First-principles data

orthorhombic barium zinc fluoride (Cmc21, No. 36)
functional: vdW-DF3-opt2
isotropic shear modulus: 25.2 GPa
isotropic Young's modulus: 66.2 GPa
isotropic Poisson's ratio: 0.313
elastic constant C11: 133 GPa
elastic constant C12: 44.9 GPa
elastic constant C13: 64.3 GPa

rhombohedral dicalcium nitride (R-3m, No. 166)
functional: PBE0
isotropic shear modulus: 15.6 GPa
isotropic Young's modulus: 41.0 GPa
isotropic Poisson's ratio: 0.312
elastic constant C11: 108 GPa
elastic constant C12: 30.4 GPa
elastic constant C13: 4.7 GPa